DFT results

Crystal & Symmetry & Case & Functional & Result \\
\hline
CuIn$_2$ & Fm$\bar{3}$m, #225 & - & DFT (PBEsol) & calculated E$_g$ 0.00 eV \\
Li2AuGa & F-43m & - & r2SCAN, from the Fermi surface & directionally averaged Drude plasma energy 7.87 eV \\
Mg$_2$B$_2$O$_5$ & P$\bar{1}$, #2 & - & DFT (r2SCAN) & magnetization M 0.00 μB per atom \\
RbIrS$_2$ & R3m, #160 & - & hybrid DFT (HSE06) & calculated direct gap E$_g$^dir 2.45 eV \\
TiTcH & P4/mmm & - & DFT (r2SCAN) & crystal density 7.57 g cm⁻³; DOS at the Fermi level 0.264 per eV per atom \\
CsAu$_3$S$_2$ & P$\bar{3}$m1, #164 & carriers: holes & PBEsol, with HSE06's band energies & acoustic-phonon share of the inverse hole mobility 1/μ$_h$ (nearest 5%) 15 %; valence-band DOS mass m*$_{DOS}$ based on HSE06 band energies 0.64 m_0 \\
Ba2ScPaO6 & Fm-3m, cubic & - & r2SCAN+rVV10 & lowest zone-centre optical mode frequency -106 1/cm; ω$_{max}$(Γ) with LO–TO splitting 787 1/cm \\
BaHf(BO3)2 & R-3 & - & DD-r2SCANH with spin-orbit coupling & calculated E$_g$ 8.40 eV \\
NiPS & P213 & - & r2SCAN, from the Fermi surface & directionally averaged Drude plasma energy 2.90 eV \\
Tl4SnTeBr4 & R3m & - & r2SCAN+rVV10 & crystal density 6.51 g cm⁻³; atomisation energy per atom 2.88 eV per atom \\
PbHgO$_2$ & R$\bar{3}$m, #166 & - & DFT (r2SCAN) & E$_f$ -0.75 eV per atom \\
ZrCl$_4$ & C2/m, #12 & - & r2SCAN+rVV10 & calculated direct gap E$_g$^dir 3.71 eV \\
Ce4MgCo6Ge6 & Im-3m & - & DFT (r2SCAN) & volume 17.4 Å3/atom \\
HfBeB & Pmmm, #47 & - & r2SCAN+rVV10 & calculated E$_g$ 0.00 eV \\
Cs2GeF6 & Fm-3m & - & DFT (r2SCAN) & static dielectric constant ε$_0$ 5.0 \\
AlSi$_7$O$_5$N$_7$ & P1, #1 & - & DFT (r2SCAN) & wavenumber of the most intense infrared band in the 770–1250 cm⁻¹ region 908 1/cm; intensity of the strongest IR band in the 770–1250 cm⁻¹ region relative to the total IR intensity at all frequencies 14 %; band strength A of the most intense infrared absorption within 770–1250 cm⁻¹ 3016 km/mol per formula unit; ΣI_IR/V (770–1250 cm⁻¹) 67.99 km/mol per Å³ \\